HSE06 predicts that Mg on Hf's site next to Ti on Hf's site in HfO2 (Pca21) (remark: the host may rearrange around Mg_Hf–Ti_Hf(0); the host may rearrange around Mg_Hf(0)) has an E_bind for (Mg_Hf–Ti_Hf)⁰ formed from Mg_Hf⁰ + Ti_Hf⁰ (energy released on pairing) of 0.98 eV.